ordered Zr2.5Ti0.5Zn2 in #123, neutral vacancy on the titanium sublattice (VTi), relative to the pure elements, supercell of 40 atoms by PBEsol → formation energy 1.74 eV
Ba2Pt5Au5 in #47 by HSE06 → bulk modulus B0 123 GPa